Crystal & System & Theory & Remark & Result \\
\hline
interstitial C near the SiO$_{2}$/4H-SiC interfaces on both polar faces & a-SiO$_{2}$/4H-SiC(000$\bar{1}$) C-face, interface 2, 2.2 Å into the a-SiO$_{2}$, q = +2: 2 O + 1 Si neighbours, q = -2: 1 O + 2 Si neighbours & HSE06 & one site in one model; this method missed its lab check & isotropic hyperfine coupling constant A$_{iso}$ of the 17O nucleus with the most spin density, charge state +1 -29.0 MHz \\
interstitial O near the interface of amorphous Al2O3 on amorphous InGaZn4O7 & 2.5 Å into the amorphous InGaZn4O7 from interface 2, bonded to 3 In at charge 0, bonded to 3 In at charge -2 & HSE06 & one site in one model; this method missed its lab check & isotropic hyperfine coupling constant A$_{iso}$ of the 17O nucleus with the most spin density, charge state -1 -53.7 MHz \\